DFT results

Calculations on orthorhombic ordered Hf₀.₅Zr₀.₅NbN₂ (space group #25) (1/1 superlattice) with PET-OMat-S (machine-learned potential) yield a volume of 11.4 Å³ per atom.

With PET-OMAD-S (machine-learned potential), we obtain for trigonal Pb₄GeCSn₂ (space group #156) (1/1 superlattice) a volume of 31.4 Å³ per atom.

With MACE-MPA-0 (machine-learned potential), we obtain for SrBaHfSnO6 (space group P4/mmm) (2 + 2 superlattice) a volume of 14.4 Å³ per atom.

With GGA-PBEsol, we obtain for trigonal ordered Cd₀.₅Hg₀.₅Te (space group #156) a volume of 34.6 Å³ per atom.

With AM05, we obtain for orthorhombic TaInSeS (space group #25) (1/1 superlattice) a volume of 22.0 Å³ per atom.

With r²SCAN, we obtain for TiTa2VC2 (space group Pm) a volume of 12.8 Å³ per atom.

With r²SCAN, we obtain for monoclinic Zn₆SSe₅ (space group #8) a volume of 22.2 Å³ per atom.

With GGA-PBEsol, we obtain for trigonal ordered Sc₀.₅Al₀.₅BN₂ (space group #156) (2/2 superlattice) a volume of 9.0 Å³ per atom.